Simulation summary

[r²SCAN] HfZrO4 (HZO) (space group Pc), Sr-La pair (Sr_Hf–La_Zr), atomically ordered alloy (remark: the host may rearrange around La_Zr–Sr_Hf(+2); the host may rearrange around Sr_Hf(+2)): binding energy Eb (La_Zr⁰ + Sr_Hf²⁺ → (La_Zr-Sr_Hf)²⁺, positive = bound) = 0.14 eV
[HSE] zircon-type hafnium silicate, Ti-N pair (Ti_Hf–N_O): binding energy Eb (N_O⁻ + Ti_Hf²⁻ → (N_O-Ti_Hf)³⁻, positive = bound) = -1.11 eV
[HSE] HfO2 (hafnia) (space group Pca2_1), Mg-La pair (Mg_Hf–La_Hf) (remark: the host may rearrange around Mg_Hf(+1)): binding energy Eb (La_Hf⁻ + Mg_Hf⁺ → (La_Hf-Mg_Hf)⁰, positive = bound) = 1.22 eV
[HSE] zinc-blende gallium phosphide (space group F-43m), vacancy-S pair (V_Ga–S_P) (remark: v_Ga can rearrange into a lower defect): binding energy Eb (Fermi energy at the valence band edge, positive = bound) = 0.63 eV, binding energy Eb (Fermi energy at mid-gap, positive = bound) = 1.73 eV, binding energy Eb (Fermi energy at the conduction band edge, positive = bound) = 1.73 eV, binding energy Eb (neutral defects, positive = bound) = 2.87 eV
[PBE0] alpha-quartz SiO2 (space group P3221), Hf on Si's site next to interstitial Cu: binding energy Eb (Hf_Si⁰ + Cu_i²⁺ → (Hf_Si-Cu_i)²⁺, positive = bound) = 0.36 eV, binding energy Eb (Hf_Si⁰ + Cu_i⁺ → (Hf_Si-Cu_i)⁺, positive = bound) = 0.31 eV
[PBE0] α-quartz germania, vacancy-F pair (V_O–F_O): binding energy Eb (F_O⁺ + V_O⁰ → (F_O-V_O)⁺, positive = bound) = 0.36 eV, binding energy Eb (F_O⁻ + V_O⁰ → (F_O-V_O)⁻, positive = bound) = 0.59 eV
[HSE] 4H-silicon carbide, P-F pair (P_Si–F_C): binding energy Eb (F_C²⁺ + P_Si⁺ → (F_C-P_Si)³⁺, positive = bound) = -0.36 eV, binding energy Eb (F_C⁺ + P_Si⁺ → (F_C-P_Si)²⁺, positive = bound) = 0.37 eV, binding energy Eb (F_C⁰ + P_Si⁺ → (F_C-P_Si)⁺, positive = bound) = 1.24 eV, binding energy Eb (F_C⁻ + P_Si⁺ → (F_C-P_Si)⁰, positive = bound) = 1.83 eV
[HSE] β-gallium(III) oxide, Zr-Ge pair (Zr_Ga–Ge_Ga): binding energy Eb (Fermi level at the host's own trapped hole's level, positive = bound) = -0.32 eV, binding energy Eb (Fermi energy at mid-gap, positive = bound) = -0.32 eV, binding energy Eb (Fermi energy at the conduction band edge, positive = bound) = -0.32 eV, binding energy Eb (neutral defects, positive = bound) = -0.32 eV